{"compound": "AlHf2Ti", "space_group": "P4/mmm", "method": "PBEsol", "formation energy [eV/atom]": -0.16}
{"compound": "Na2PtI2Br4", "space_group": "P-1", "method": "r2SCAN+D3(BJ)", "formation energy [eV/atom]": -1.13}
{"compound": "Pt3Pd3Ag3AlIn2", "space_group": "#35", "method": "HSE06", "formation energy [eV/atom]": -0.51}
{"compound": "SrGe2Te3", "space_group": "#164", "method": "PET-OMat-S (machine-learned potential)", "formation energy [eV/atom]": -0.57}
{"compound": "Zn-Au-Al compound ZnAu2Al", "space_group": "#194", "method": "r2SCAN+SOC", "formation energy [eV/atom]": -0.27}
{"compound": "Na2SbInTe4", "space_group": "#10", "method": "PBEsol", "formation energy [eV/atom]": -0.48}
{"compound": "lead bismuth titanium oxide PbBi2TiO6", "space_group": "#146", "method": "MACE-MPA-0 (machine-learned potential)", "formation energy [eV/atom]": -1.84}
{"compound": "copper silicide Cu3Si2", "space_group": "#166", "method": "RPA@r2SCAN", "formation energy [eV/atom]": 0.15}
{"compound": "Ge3P4", "space_group": "#227", "method": "r²SCAN", "formation energy [eV/atom]": 0.27}
{"compound": "magnesium cadmium zinc oxide MgCdZn2O4", "space_group": "#121", "method": "r²SCAN", "formation energy [eV/atom]": -1.80}
{"compound": "zirconium niobium selenide ZrNbSe4", "space_group": "#10", "method": "LDA", "remark": "doubtful: it includes the strain energy of another functional's geometry", "formation energy [eV/atom]": -1.06}
{"compound": "Sn2GeSi5", "space_group": "#156", "method": "PET-OMat-S (machine-learned potential)", "formation energy [eV/atom]": 0.14}